DFT (r2SCAN) predicts that Ca2GaSn (P21/m) has a mean Bader basin volume (Ca) of 16.1 Å³, a mean Bader basin volume (Ga) of 36.5 Å³ and a mean Bader basin volume (Sn) of 44.4 Å³. DFT (r2SCAN) gives AcIrF7 (P21) a mean Bader basin volume (Ac) of 21.5 Å³, a mean Bader basin volume (Ir) of 12.2 Å³ and a mean Bader basin volume (F) of 15.6 Å³. DFT (r2SCAN) gives Pd15Cu4Ag (P4/mmm) a mean Bader basin volume (Pd) of 15.2 Å³, a mean Bader basin volume (Cu) of 11.1 Å³ and a mean Bader basin volume (Ag) of 14.7 Å³. r²SCAN+rVV10 gives SrLa2GaN (P4/mmm) a mean Bader basin volume (Sr) of 19.7 Å³, a mean Bader basin volume (La) of 25.7 Å³, a mean Bader basin volume (Ga) of 44.1 Å³ and a mean Bader basin volume (N) of 15.9 Å³.